1. Mn2PtTe in Cmme: r²SCAN smallest commensurate supercell area on Fe(001) with at most 2% strain 115 Å², lattice mismatch strain with Fe(001) at the best simple match 8.7 %
2. perovskite neodymium orthochromite: r²SCAN smallest commensurate supercell area on Fe(001) with at most 2% strain 147 Å², lattice mismatch strain with Fe(001) at the best simple match 5.5 %